Calculated properties

interstitial B at the coincidence interface of RuAl(110) with Ti-terminated TiN(111) (most stable site, one solute atom per 1.64 nm², matched at 13:21 surface cells, rotated by 11.3°, TiN strained by 1.7% and -1.2%) was studied in r2SCAN (remark: an idealized interface, with no sites tried inside the TiN), where its d_min(B-Al) at the B solute equals 2.05 Å, its d_min(B-Ru) at the B solute equals 2.09 Å, its d_min(B-Ti) at the B solute equals 2.19 Å, its Bader charge of solute B equals -1.79 e, its Hirshfeld magnetic moment of the B solute equals 0.00 μB and its Voronoi cell volume of the B solute equals 9.5 Å^3.